{"formula": "K2PbAs2O7", "sg": "R32", "xc": "r²SCAN shifted to the HSE06 gap", "direct absorption onset at α = 1 μm⁻¹ [eV]": 4.55, "calculated absorption onset relative to the band gap [eV]": 0.03, "direct absorption onset at α = 10 μm⁻¹ [eV]": 5.11, "α_direct at λ = 589 nm [per μm]": 0.00, "ideal PCE at 0.5 μm absorber thickness (direct transitions only) [%]": 0.0}